DFT results

crystal  space group  case  functional  remark  result
HfSi₄C₃Ge₂  Cm  -  r2SCAN+rVV10  -  density of states within about 0.2 eV of the Fermi energy 0.167 states/eV per atom
CuMgBi  C2/m  -  DFT-PBEsol  -  density of states within about 0.2 eV of the Fermi energy 0.334 states/eV per atom
PdAg₄Sn  C2/m  -  DFT (LDA)  -  density of states within about 0.2 eV of the Fermi energy 0.319 states/eV per atom
TaNi₅  Cmmm  (001) biaxial strain, ε_∥ = -2.25%, ε_⊥ = 0  AM05  -  density of states within about 0.2 eV of the Fermi energy 0.755 states/eV per atom
NbPt₂  P6/mmm  external pressure of 12 GPa  optB88-vdW  -  density of states within about 0.2 eV of the Fermi energy 1.171 states/eV per atom; mean Fermi velocity ⟨v_F⟩ 4.330 10⁵ m/s
RuCuGa  P4/nmm  -  MS-B86bl  -  density of states within about 0.2 eV of the Fermi energy 0.596 states/eV per atom
PrAgO  P4/nmm  -  PBEsol+SOC  -  density of states within about 0.2 eV of the Fermi energy 2.172 states/eV per atom; largest single-site spin moment (m_max) 1.814 μB; maximum absolute local orbital moment 1.835 μB
HfZrTa₂Ge₂  I4mm  -  mBEEF  -  density of states within about 0.2 eV of the Fermi energy 0.443 states/eV per atom
Ba₂RuZnO₆  Fm3̄m  -  DFT-PBEsol  not the ground state  density of states within about 0.2 eV of the Fermi energy 0.518 states/eV per atom; spin polarization near E_F 86.78 %; largest single-site spin moment (m_max) 1.024 μB
YZn₂Ga  Amm2  -  hybrid DFT (HSE06)  -  density of states within about 0.2 eV of the Fermi energy 0.263 states/eV per atom
Y₃Al₄Ge₂  P6̄2m  -  AM05  -  density of states within about 0.2 eV of the Fermi energy 0.431 states/eV per atom
ZnY₃N  Pmmm  fixed MgY₃N cell  r2SCAN+SOC  -  density of states within about 0.2 eV of the Fermi energy 0.657 states/eV per atom
Hf₃TaCN₃  Pm3̄m  -  SOGGA  -  density of states within about 0.2 eV of the Fermi energy 0.291 states/eV per atom
Sn₃Te₅Se  R3  -  rev-vdW-DF2  -  density of states within about 0.2 eV of the Fermi energy 0.579 states/eV per atom
ScTa2  Fd-3m  -  rMS-RPBEl  -  density of states within about 0.2 eV of the Fermi energy 2.134 states/eV per atom
CdBiP  C2  on the lattice of CdSbP  DFT-PBEsol  -  density of states within about 0.2 eV of the Fermi energy 0.062 states/eV per atom